Computed values

We ran one-shot HSE06 on r2SCAN+rVV10 orbitals and geometries on a freestanding (110)-oriented monoclinic HfO2 (P21/c) thin film with a thickness of 8 cation layers (after adsorption of 3 HCl per 38 Å² on each of the two surfaces) (remark: not checked against measurements) and found that its surface energy (mean of both faces, relative to the crystal and free HCl at 0 K) is -0.1 J/m2, its energy relative to the bulk monoclinic (P21/c) phase and free HCl at 0 K is -29.6 meV per cation and its energy change from the bare film (per HCl taken up, negative if favorable) is -1.273 eV.
We ran one-shot HSE06 on r2SCAN+rVV10 orbitals and geometries on a freestanding (100)-oriented monoclinic ZrO2 (P21/c) thin film with a thickness of 6 cation layers (+3% in-plane biaxial strain, unpassivated) (remark: not checked against measurements) and found that its surface energy (mean of both faces, relative to the equally strained crystal) is 1.5 J/m2, its energy relative to the bulk monoclinic (P21/c) phase without strain is 541.5 meV per cation and its energy of the equally strained crystal that it was cut from relative to the bulk monoclinic (P21/c) phase without strain is 79.1 meV per cation.
We ran LDA on r2SCAN+rVV10 geometries on a free-standing (101) slab of tetragonal (P42/nmc) Hf0.5Zr0.5O2 with 2 cation layers (clean slab, Hf and Zr on alternating planes, indexed to a 3.6 × 3.6 × 5.2 Å bulk cell) (remark: not checked against measurements) and found that its surface energy (mean of both faces) is 1.4 J/m2, its energy relative to the bulk monoclinic (P21/c) phase is 1060.1 meV per cation, its energy of the crystal that it was cut from relative to the bulk monoclinic (P21/c) phase is 84.7 meV per cation and its magnitude of the difference between its faces' vacuum levels is 0.03 eV.